Calculated properties

r2SCAN meta-GGA run on NiGe(010) film on Ge(001) substrate, Sc on the Ni site at the interface, 0.78×10¹⁴ per cm² (remark: another sort of site lies lower; an idealized interface; this method failed its lab check) finished: ΔE_seg (NiGe bulk → interface) = -1.18 eV
r2SCAN meta-GGA run on Ga-for-Ge/Si substitution at the CoSi2(001)/Si0.5Ge0.5(001) heterointerface, 0.81×10¹⁴ per cm² (remark: another sort of site lies lower; the contact is strongly strained; an idealized interface; this method failed its lab check) finished: ΔE_seg (Si0.5Ge0.5 bulk → interface) = -0.36 eV, ΔE_seg (CoSi2 bulk → interface) = -0.62 eV
HSE06 hybrid DFT run on substitutional Sb on the Si site at the MoSi2(001)/Si(110) interface, 1.59×10¹⁴ per cm² (remark: the contact is strongly strained; the reference site may not be converged; an idealized interface; the same calculation in r2SCAN failed its lab check) finished: E(impurity at interface) − E(impurity in bulk Si) = -1.10 eV, ΔE_seg (MoSi2 bulk → interface) = -1.75 eV, partition energy in MoSi2 relative to Si = 0.65 eV
HSE06 hybrid DFT run on interfacial Se_Ge or Se_Si defect in the Si0.5Ge0.5/Si(110) heterostructure, 1.19×10¹⁴ per cm² (remark: the alloy is an ordered stand-in) finished: E(impurity at interface) − E(impurity in bulk Si) = -0.05 eV, ΔE_seg (Si0.5Ge0.5 bulk → interface) = 0.02 eV, partition energy in Si0.5Ge0.5 relative to Si = -0.07 eV
r2SCAN meta-GGA run on substitutional Al on the Si site at the IrSi(001)/Si(111) interface, 0.65×10¹⁴ per cm² (remark: another sort of site lies lower; the contact is strongly strained; an idealized interface; this method failed its lab check) finished: E(impurity at interface) − E(impurity in bulk Si) = -1.48 eV, ΔE_seg (IrSi bulk → interface) = -0.39 eV
r2SCAN meta-GGA run on fluorine on an interstitial interface site of a NiSi(212) film on Si(001), 0.56×10¹⁴ per cm² (remark: another sort of site lies lower; the contact is strongly strained; an idealized interface; this method failed its lab check) finished: E(impurity at interface) − E(impurity in bulk Si) = -1.34 eV, ΔE_seg (NiSi bulk → interface) = -2.90 eV
HSE06 hybrid DFT run on substitutional Se on the Si site at the WSi2(110)/Si(111) interface, 1.95×10¹⁴ per cm² (remark: the contact is strongly strained; a lone dopant may differ; an idealized interface; the same calculation in r2SCAN failed its lab check) finished: E(impurity at interface) − E(impurity in bulk Si) = -1.98 eV, ΔE_seg (WSi2 bulk → interface) = -3.31 eV, partition energy in WSi2 relative to Si = 1.34 eV
HSE06 hybrid DFT run on NiSi(101) film on Si(111) substrate, La on the Ni site at the interface, 1.95×10¹⁴ per cm² (remark: another sort of site lies lower; a lone dopant may differ; an idealized interface; the same calculation in r2SCAN failed its lab check) finished: ΔE_seg (NiSi bulk → interface) = -3.88 eV, n-SBH shift relative to the undoped interface = -0.34 eV
r2SCAN meta-GGA run on Pt_Ti at the C54-TiSi2(311)/Si(111) interface, 1.3×10¹⁴ per cm² (remark: another sort of site lies lower; the contact is strongly strained; an idealized interface; this method failed its lab check) finished: impurity segregation energy at the interface with respect to bulk TiSi2 (C54) = -1.57 eV
r2SCAN meta-GGA run on C in place of As at the interface of In0.5Al0.5As on In0.5Ga0.5As(001), 0.72×10¹⁴ per cm² finished: ΔE_seg (In0.5Ga0.5As bulk → interface) = -0.22 eV, ΔE_seg (In0.5Al0.5As bulk → interface) = -0.06 eV
r2SCAN meta-GGA run on W_Ti at the C54-TiSi2(111)/Si(001) interface, 0.56×10¹⁴ per cm² (remark: an idealized interface; this method failed its lab check) finished: impurity segregation energy at the interface with respect to bulk TiSi2 (C54) = -0.03 eV, n-SBH shift relative to the undoped interface = -0.01 eV
r2SCAN meta-GGA run on interfacial F_i in Si0.5Ge0.5/Si(110), 1.19×10¹⁴ per cm² (remark: the alloy is an ordered stand-in) finished: E(impurity at interface) − E(impurity in bulk Si) = -0.05 eV, ΔE_seg (Si0.5Ge0.5 bulk → interface) = 0.01 eV, partition energy in Si0.5Ge0.5 relative to Si = -0.06 eV
r2SCAN meta-GGA run on Si_Ga at the ZrB2(0001)/GaN(0001) interface, 2.85×10¹⁴ per cm² (remark: the reference site may not be converged; a lone dopant may differ; an idealized interface; this method failed its lab check on Si and Ge) finished: ΔE_seg (GaN bulk → interface) = -1.34 eV
HSE06 hybrid DFT run on Sb impurity on a mixed (Ge,Si) site at the interface between NiSi0.5Ge0.5(010) and Si0.5Ge0.5(001), 1.62×10¹⁴ per cm² (remark: the reference site may not be converged; an idealized interface; the same calculation in r2SCAN failed its lab check) finished: ΔE_seg (Si0.5Ge0.5 bulk → interface) = -0.94 eV, ΔE_seg (NiSi0.5Ge0.5 bulk → interface) = -0.50 eV, E(dopant in NiSi0.5Ge0.5) − E(dopant in Si0.5Ge0.5) = -0.44 eV
r2SCAN meta-GGA run on Te in place of Si at the interface of SiO2 on Si(001), rough model, 1.69×10¹⁴ per cm² (remark: a lone dopant may differ; an idealized interface; this method failed its lab check) finished: E(impurity at interface) − E(impurity in bulk Si) = -1.43 eV, dopant-induced potential step at the SiO2/Si interface (positive when SiO2 bands rise relative to Si) = 0.12 eV
HSE06 hybrid DFT run on substitutional As on the Si site at the NiSi(100)/Si(111) interface, 1.3×10¹⁴ per cm² (remark: a nearly equal site gives another shift; the contact is strongly strained; the reference site may not be converged; an idealized interface; the same calculation in r2SCAN failed its lab check) finished: E(impurity at interface) − E(impurity in bulk Si) = -0.64 eV, ΔE_seg (NiSi bulk → interface) = -0.63 eV, partition energy in NiSi relative to Si = -0.01 eV
r2SCAN meta-GGA run on substitutional In on the Si site at the MoSi2(001)/Si(110) interface, 0.8×10¹⁴ per cm² (remark: the contact is strongly strained; the reference site may not be converged; an idealized interface; this method failed its lab check) finished: E(impurity at interface) − E(impurity in bulk Si) = -1.50 eV, ΔE_seg (MoSi2 bulk → interface) = -2.02 eV
r2SCAN meta-GGA run on substitutional P at the SiO2/Si(111) interface, Si site, abrupt interface model, 1.95×10¹⁴ per cm² (remark: an idealized interface; this method failed its lab check) finished: E(impurity at interface) − E(impurity in bulk Si) = -0.28 eV
r2SCAN meta-GGA run on interfacial Be_Ge or Be_Si defect in the Si0.5Ge0.5/Si(111) heterostructure, 1.95×10¹⁴ per cm² (remark: the alloy is an ordered stand-in) finished: E(impurity at interface) − E(impurity in bulk Si) = -0.57 eV, ΔE_seg (Si0.5Ge0.5 bulk → interface) = 0.07 eV, partition energy in Si0.5Ge0.5 relative to Si = -0.65 eV
HSE06 hybrid DFT run on Sb in place of Si at the interface of TiSi(010) on Si(110), 1.59×10¹⁴ per cm² (remark: the contact is strongly strained; an idealized interface; the same calculation in r2SCAN failed its lab check) finished: E(impurity at interface) − E(impurity in bulk Si) = -1.60 eV, ΔE_seg (TiSi bulk → interface) = -2.49 eV, partition energy in TiSi relative to Si = 0.89 eV
r2SCAN meta-GGA run on Au(001) contact on InP(001) with P replaced by O at the interface, 1.43×10¹⁴ per cm² (remark: an idealized interface; this method failed its lab check on Si and Ge) finished: ΔE_seg (InP bulk → interface) = -0.61 eV, n-SBH shift relative to the undoped interface = -0.17 eV
r2SCAN meta-GGA run on Ga in place of Si at the interface of TiSi(010) on Si(110), 0.8×10¹⁴ per cm² (remark: the contact is strongly strained; the reference site may not be converged; an idealized interface; this method failed its lab check) finished: E(impurity at interface) − E(impurity in bulk Si) = -1.17 eV, ΔE_seg (TiSi bulk → interface) = -1.10 eV
r2SCAN meta-GGA run on In_Si at the SiO2/Si(001) interface, interface model with a dimer, 0.42×10¹⁴ per cm² (remark: a nearly equal site gives another shift; an idealized interface; this method failed its lab check) finished: E(impurity at interface) − E(impurity in bulk Si) = -0.21 eV
r2SCAN meta-GGA run on Cd substituting for Al, Ga or In at the In0.5Al0.5P/In0.5Ga0.5P(001) interface, 1.55×10¹⁴ per cm² finished: ΔE_seg (In0.5Ga0.5P bulk → interface) = 0.03 eV, ΔE_seg (In0.5Al0.5P bulk → interface) = -0.11 eV, E(dopant in In0.5Al0.5P) − E(dopant in In0.5Ga0.5P) = 0.14 eV
r2SCAN meta-GGA run on interfacial Mo_Ti in the C49-TiSi2(010)/Si(001) contact, 0.84×10¹⁴ per cm² (remark: the contact is strongly strained; an idealized interface; this method failed its lab check) finished: segregation energy from bulk C49-TiSi2 = -0.84 eV
HSE06 hybrid DFT run on bismuth replacing germanium or silicon at the interface of Si0.5Ge0.5 grown on (001)-oriented germanium, 1.55×10¹⁴ per cm² (remark: the alloy is an ordered stand-in) finished: E(impurity at interface) − E(impurity in bulk Ge) = -0.08 eV, ΔE_seg (Si0.5Ge0.5 bulk → interface) = 0.03 eV, partition energy in Si0.5Ge0.5 relative to Ge = -0.11 eV
r2SCAN meta-GGA run on substitutional In on the Ge site at the NiGe(101)/Ge(111) interface, 0.9×10¹⁴ per cm² (remark: an idealized interface; this method failed its lab check) finished: E(impurity at interface) − E(impurity in bulk Ge) = -1.08 eV, ΔE_seg (NiGe bulk → interface) = -0.72 eV
HSE06 hybrid DFT run on bismuth replacing silicon at the interface between NiSi(001) and Si(001), 1.12×10¹⁴ per cm² (remark: the contact is strongly strained; the reference site may not be converged; a lone dopant may differ; an idealized interface; the same calculation in r2SCAN failed its lab check) finished: E(impurity at interface) − E(impurity in bulk Si) = -1.47 eV, ΔE_seg (NiSi bulk → interface) = -2.27 eV, partition energy in NiSi relative to Si = 0.80 eV
HSE06 hybrid DFT run on chlorine in an interstitial site at the 4H-SiC(0001)/TiC(111) interface, 3.05×10¹⁴ per cm² (remark: a lone dopant may differ; an idealized interface; the same calculation in r2SCAN failed its lab check on Si and Ge) finished: dopant segregation energy, 4H-SiC bulk to interface = -5.75 eV, ΔE_seg (TiC bulk → interface) = -0.83 eV, energy of transferring the impurity from bulk 4H-SiC into bulk TiC = -4.93 eV, n-SBH shift relative to the undoped interface = -0.39 eV
r2SCAN meta-GGA run on N-on-P substitutional defect at the interface of In0.5Al0.5P on (001)-oriented In0.5Ga0.5P, 0.78×10¹⁴ per cm² finished: ΔE_seg (In0.5Ga0.5P bulk → interface) = -0.63 eV, ΔE_seg (In0.5Al0.5P bulk → interface) = 0.00 eV, band offset shift (In0.5Al0.5P − In0.5Ga0.5P) = 0.00 eV